First-principles data

Within DFT (r2SCAN), SrCaBiF2 (I4mm) is found to have a N(EF) of 0.13 per eV per atom.

Within r2SCAN+rVV10, C3H8CaNO7P (P21) is found to have a conduction-band effective mass of 4.10 m_e.